DFT results

| Formula | Symmetry | Case | Theory | Remark | Result |
|---|---|---|---|---|---|
| SnIn(010) slab | C2/m, No. 12 | d$_{slab}$ = 8.5 Å | AM05 | doubtful: the average over energy may be far from the value at the Fermi level itself, and can even change the other way | density of electronic states g(E) within roughly 0.2 eV on either side of the Fermi level 0.467 states/eV per atom |
| CoIr(11$\bar{2}$0) slab | R$\bar{3}$m, No. 166 | d$_{slab}$ = 4.0 Å | GGA-PBE | not the ground state | density of electronic states g(E) within roughly 0.2 eV on either side of the Fermi level 1.596 states/eV per atom; spin polarization ratio near the Fermi energy -33.94 %; highest spin magnetic moment among all atomic sites 1.838 μ_B |
| CoNiO$_{2}$(11$\bar{2}$0) slab | R$\bar{3}$m, No. 166 | d$_{slab}$ = 5.6 Å | GGA-PBEsol | - | density of electronic states g(E) within roughly 0.2 eV on either side of the Fermi level 0.859 states/eV per atom |
| BaPtSi3 | I4mm | - | RPBE | - | density of electronic states g(E) within roughly 0.2 eV on either side of the Fermi level 0.331 states/eV per atom |